Calculated properties

cubic gallium arsenide, complex formed by a Ga vacancy and a substitutional Sn impurity at the Ga site, charge 0, spin 1, about Cs symmetry, nucleus: As with 4 Ga at 2.45 to 2.48 Å, 6.84 Å from the atom with the most spin, mean of 2 alike by HSE06 (remark: probably depends on the cell's size) → quadrupole coupling constant e²qQ/h of ⁷⁵As 15.2 MHz, η_Q 0.57, N↑ − N↓ in the atom's Voronoi cell 0.043 electrons, N_s↑ − N_s↓ in the atom's PAW sphere 0.001 electrons, site-projected net spin of p character (PAW sphere) 0.026 electrons